Computed values

zinc oxide (ZnO), substitutional Cu impurity at the Zn site complexed with a missing O atom (Cu(Zn)–v(O)), in the q = +1 charge state by DFT-r2SCAN → QTAIM charge of a single Zn atom 3.7 Å away from the defect centre 1.27 e, average net Bader charge of 2 zinc atoms at a distance of 3.9 Å from the defect centre 1.27 e, average net Bader charge of 2 oxygen atoms at a distance of 3.9 Å from the defect centre -1.26 e, average net Bader charge of 2 oxygen atoms at a distance of 4.3 Å from the defect centre -1.26 e